First-principles data

We ran RPBE ΔSCF on r2SCAN+rVV10 geometries on a surface Co atom (bonded to 7 Si, and to Si of the adsorbate; 0.5 Å below the adsorbate-free surface's top heavy atom) beside reacted SiH2I2 (split into SiH2 (on Co and Si) and 2 × I (on Co and Si)) on bare CoSi2(111), ending in a Si-Co-Si trilayer (coverage 0.91 per nm²) (remark: its lab check passed, but had no case like this; other products may be lower) and found that its Co 2p3/2 core-level shift with respect to the substrate line is 0.00 eV.

When a surface Co atom (bonded to H and 9 Co; level with the adsorbate-free surface's top heavy atom; one of 2 alike) beside reacted SiHCl3 (split into Cl2Si (on Co), H (on Co) and Cl (on Co)) on bare Co(0001) (coverage 1.19 per nm²) is calculated with PBEsol ΔSCF on r2SCAN+rVV10 geometries (remark: its lab check passed, but had no case like this; other products may be lower; about the mean of a spin-split line), the Co 2p3/2 core-level shift with respect to the substrate line is -0.17 eV.